Simulation summary

Q: What does r²SCAN+D3(BJ) give for Cd3ZnSeTe3 (R3m)?
A: The V/N is 31.3 Å3/atom.

Task: estimate the HSE06 result for CrTiSi3C5 (P3m1, No. 156) (+1% (0001) biaxial strain).
Answer: max. atomic spin moment ms 2.124 μ_B, E(ε) − E(0) 3.150 meV per atom and mean biaxial stress (tension positive) 4.513 GPa

Q: What does HSE06 give for W3Rh2Pt (P4/mmm, No. 123)?
A: The calculated band gap Eg is 0.00 eV.

Task: estimate the PET-MAD-S 1.6 (machine-learned potential) result for MgAl2GeN4 (I-4, No. 82).
Answer: Hill shear modulus 116.7 GPa, Hill-averaged Young's modulus 289.2 GPa, second-order elastic constant C11 272.8 GPa, second-order elastic constant C12 141.3 GPa, second-order elastic constant C13 139.7 GPa and second-order elastic constant C33 276.2 GPa

Task: estimate the r2SCAN result for ordered TlO3Br0.5Cl0.5 (R3m, No. 160).
Answer: effective mass of electrons 0.92 m_0

Task: estimate the r2SCAN result for Zn3PI3 (Pm, No. 6).
Answer: theoretical density 4.797 g/cm³, mean nearest-neighbour distance 2.473 Å, a 6.917 Å, b lattice parameter 4.141 Å, c-axis length 7.346 Å and lattice angle β of the conventional cell 90.12 degrees
When Zn3PI3 (disordered defect zincblende, F-43m) is measured, the density is 4.87 g/cm³.

Task: estimate the HSE06 result for WAlO4 (C2/m, No. 12) (-1% (010) biaxial strain).
Answer: lowest Γ-point phonon frequency excluding acoustic modes (imaginary reported as negative) 154.0 cm-1

Task: estimate the PBEsol result for K2AuH5 (I4mm, No. 107).
Answer: effective mass of electrons 0.79 m_0

Task: estimate the r2SCAN result for SrGaB2S5O (P1).
Answer: V/N 19.1 Å3/atom

Task: estimate the PET-MAD-S 1.6 (machine-learned potential) result for Ca3PN3 (P4/mmm, No. 123) (same cell size and shape as Ca3BN3) (remark: without LO-TO splitting).
Answer: top zone-centre optical mode 1028 cm-1

Task: estimate the HSE06 result for MgLaCo2P2 (P-3m1, No. 164).
Answer: lowest Γ-point phonon frequency excluding acoustic modes (imaginary reported as negative) 104.4 cm-1

Task: estimate the PET-MAD-S 1.6+D3(BJ) (machine-learned potential) result for TiSnPtS6 (P3m1, No. 156) (remark: without LO-TO splitting).
Answer: top zone-centre optical mode 383 cm-1